crystal	space group	case	method	result	measured
CeRh4B4	P42/nmc	-	DFT-r2SCAN	shear modulus 95.4 GPa; Young's modulus 253 GPa	-
LiPd4InSi	P4/mmm	-	DFT-PBEsol	volume 15.1 Å³/atom	-
Al$_{2}$LaSi$_{2}$	P-3m1, trigonal	-	DFT-PBEsol	energy of formation -0.42 eV/atom	-
TaTiInO$_{6}$	P4$_{2}$nm, tetragonal	temperature: 300, bands: hse06, carriers: holes, doping: 19	r2SCAN's bands fitted to HSE06's (with spin-orbit coupling)	band gap of the bands used, in HSE06 with spin-orbit coupling 3.90 eV	-
ScAgS$_{2}$	C2, monoclinic	-	G0W0 with spin-orbit coupling	calculated band gap 2.10 eV	-
CeLi$_{2}$Br$_{4}$Cl$_{2}$	C2/m, monoclinic	-	r2SCAN+rVV10	density 3.69 g/cm³; energy above competing phases 42 meV/atom; cohesive energy 3.67 eV/atom	-
AuLi$_{3}$Se$_{2}$	R-3c, rhombohedral	-	DFT-HSE06	calculated least direct gap 3.23 eV	-
Zn$_{3}$PI$_{3}$	R3m, rhombohedral	-	DFT-PBE	density 4.60 g/cm³; energy above competing phases 115 meV/atom; cohesive energy 1.89 eV/atom	Zn3PI3 (disordered defect zincblende, F-43m): density = 4.87 g/cm³
ScLiRb$_{2}$F$_{6}$	Fm-3m, cubic	-	DFT-r2SCAN	calculated band gap 7.58 eV	-
TcZrSb	F-43m, cubic	-	DFT-r2SCAN	energy of formation -0.24 eV/atom	-
Li$_{2}$KSbS$_{4}$	I-42m, tetragonal	-	DFT-r2SCAN	mean electron mass 0.80 m_e	-
MoRhB	Pnma	-	DFT-r2SCAN	volume 11.6 Å³/atom	-
AlGa$_{3}$Ba$_{2}$	Cm, monoclinic	-	linear response in PBEsol	electron-phonon coupling λ 0.18	-
In$_{3}$CuS$_{5}$	C222, orthorhombic	-	derived from a calculation of effective masses (r2SCAN on HSE06+D3's structure, without spin-orbit coupling)	mean electron mass within the layers in r2SCAN 0.20 mₑ	-
Nb$_{2}$PbO$_{6}$	P-31m, trigonal	-	DFT-r2SCAN	mean electron mass 1.16 m_e	-
MoBa$_{2}$O$_{5}$	P4mm, tetragonal	-	r2SCAN+U	volume 17.8 Å³/atom	-
Mg$_{2}$SrLi$_{2}$P	Cmcm, orthorhombic	-	DFT-r2SCAN	volume 22.0 Å³/atom	-
NaSi2P3	Cmc21	-	DFT-r2SCAN	electronic permittivity 8.99	-
IrCaSi$_{3}$	I4mm, tetragonal	-	phonons alone in r2SCAN, at 300 K	mean free path of electrons at 300 K in r2SCAN 5.4 nm	-
Sn$_{3}$Se$_{2}$Br$_{2}$	P2$_{1}$/m, monoclinic	-	DFT-r2SCAN	volume 31.1 Å³/atom	-
Be$_{2}$Ir$_{3}$Lu	P6/mmm, hexagonal	-	a learned potential, which relaxed it where DFT didn't	volume, as a learned potential alone relaxes it 13.97 Å³ per atom; formation energy, as a learned potential alone relaxes it -0.654 eV per atom; energy above rivals, as a learned potential alone relaxes it 64 meV per atom	-
CsBr$_{3}$	Pnma, orthorhombic	-	DFT-r2SCAN	electronic permittivity 3.48	-
AlLuF$_{6}$	P4$_{2}$/mcm, tetragonal	-	DFT-r2SCAN	density 6.02 g/cm³; energy above competing phases 75 meV/atom; cohesive energy 5.70 eV/atom	-
AlNa$_{2}$BS$_{4}$	I-4, tetragonal	-	DFT-r2SCAN	energy of formation -1.11 eV/atom	-